DFT results

Formula	Case	Functional	Remark	Ta 4f7/2 core-level shift with respect to the substrate line [eV]
bare cubic TaN(100), distorted	surface Ta atom (bonded to 5 N, and to I of the adsorbate; 0.6 Å below the adsorbate-free surface's top heavy atom; one of 2 alike) beside reacted SiH2I2 (split into H2ISi (on Ta) and I (on Ta)), coverage 0.65 per nm²	RPBE ΔSCF on r²SCAN+rVV10 geometries	its lab check passed, but had no case like this; the thin slab distorts; the surface is metastable, as it has a lower form; the slab is probably too thin, so it may be 0.4 eV off; other products may be lower	-0.17